When a (010)-oriented film of CdHgZnTe3 (~9 Å slab cut parallel to {100} of the tetragonal parent structure, with Se occupying the outermost Te sites) is calculated with DFT (PBE), the E_vac − E_VBM is 5.36 eV. We ran r²SCAN+rVV10 on the (1 0 0) facet of tetragonal ordered Mg0.8Cd0.2S (I-4m2) (6.0 Å thick film) and found that its E_vac − E_VBM is 6.24 eV. When the (0 0 1) facet of orthorhombic Pb3SeTe2 (Immm) (20.1 Å thick film) is calculated with DFT (PBE), the E_vac − E_VBM is 4.43 eV. We ran PBE+D3(BJ) on the (10-10) facet of trigonal ordered CuIn0.5Al0.5O2 (P-3m1) (8.0 Å thick film) and found that its E_vac − E_VBM is 4.87 eV.